With PBE+D3(BJ), we obtain for NbSnS2Se2 (space group Pmm2) a calculated density of 5.471 g/cm^3, a mean nearest-neighbor separation of 2.540 angstrom, a lattice constant a of 3.519 angstrom, a cell parameter along the b axis of 10.94 angstrom, a c-axis length of 6.841 angstrom and an average distance between Sn and its 6 nearest neighbours of 2.876 angstrom. Calculations on WHf3O8 (space group P1, no. 1) with PBEsol (remark: doubtful: the cell and its end members may not have kept one structure) yield an excess enthalpy over a mechanical mixture of P21/c HfO2 and P21/c WO2 of 75.60 meV per atom.